Computed values

When Sr on Ta's site in Ta3N5 (Cmcm) (on the 4c site with 6 N neighbours at a mean 2.08 Å) is calculated with DD-RSH-CAM (remark: this charge state isn't settled), the Sr–N nearest-neighbour bond length for charge +1 is 2.42 angstrom, the off-centre displacement of the Sr atom at charge +1 is 0.46 angstrom, the Sr–N nearest-neighbour bond length for charge 0 is 2.37 angstrom, the off-centre displacement of the Sr atom at charge 0 is 0.39 angstrom, the Sr–N nearest-neighbour bond length for charge -3 is 2.24 angstrom and the off-centre displacement of the Sr atom at charge -3 is 0.06 angstrom.